DFT results

N at the Σ9 (111)/(-1-15)[1-10] asymmetric tilt grain boundary in fcc Cu, interstitial, 3.01 solute atoms per nm² by PBEsol + Landauer transport (remark: the same calculation in r2SCAN missed its lab check on pure metals' clean boundaries; a lower structure may exist; may not be converged) => change in specific resistance relative to the clean grain boundary 0.237 fΩ m², specific resistance 0.381 fΩ m², mean electron reflectivity seen from the (111) grain 29.4 %, mean electron reflectivity seen from the (-1-15) grain 30.5 %, specific Landauer conductance (per unit area) 0.7865 ×10¹⁵ S/m²
O at the Σ5(001) twist GB in fcc Ir, substituting for Ir, 2.71 solute atoms per nm² by PBEsol + SOC + Landauer transport (remark: the same calculation in r2SCAN missed its lab check on pure metals' clean boundaries; may not be converged) => change in specific resistance relative to the clean grain boundary 0.182 fΩ m², specific resistance 0.794 fΩ m², mean reflection coefficient for electrons 60.4 %, specific Landauer conductance (per unit area) 0.7609 ×10¹⁵ S/m²
Zn at the Σ5 symmetric tilt GB in bcc W with boundary plane (210) and tilt axis [001], substituting for W, 1.11 solute atoms per nm² by r2SCAN + Landauer transport (remark: this method missed its lab check on pure metals' clean boundaries; may not be converged) => change in specific resistance relative to the clean grain boundary 0.090 fΩ m², specific resistance 1.51 fΩ m², mean reflection coefficient for electrons 56.2 %, specific Landauer conductance (per unit area) 0.3732 ×10¹⁵ S/m²
C solute at the fcc Rh Σ3 (111)[1-10] STGB (coherent twin), interstitial, 3.2 solute atoms per nm² by LAK + Landauer transport (remark: the same calculation in r2SCAN missed its lab check on pure metals' clean boundaries; the solute hardly binds there; the solute's site lies off the boundary plane; may not be converged) => change in specific resistance relative to the clean grain boundary 0.090 fΩ m², specific resistance 0.157 fΩ m², mean reflection coefficient for electrons 26.0 %, specific Landauer conductance (per unit area) 1.653 ×10¹⁵ S/m²